DFT results

rev-vdW-DF2 run on amorphous SiO2 with 4.1 OH per nm², band of the antisymmetric Si-O stretch of O bonded to two Si (one mode per cell) at the reacting site before the step O-H* + O-SiH3* → (O)2SiH2* + H2 (earlier: SiH3(NiPr2) binds at O-H and loses NiPr2 as HNiPr2), 1.5 nm² cell (remark: not checked against measurements; one small patch, and a learned potential made the glass) finished: IR intensity per cell with the field normal to the surface = 47 km/mol
r2SCAN+rVV10 run on (0001) face of beta-Si3N4 carrying 6.0 NH2 sites and 6.0 NH sites per nm², band of the Si-N stretch of NH2 bonded to Si (one mode per cell) at the reacting site after the step N-H* + N-HfCl3* → (N)2HfCl2* + HCl (earlier: HfCl4 binds at N-H and loses Cl as HCl), 1.5 nm² supercell (remark: not checked against measurements; the product may have lower forms) finished: IR intensity per cell with the field normal to the surface = 71 km/mol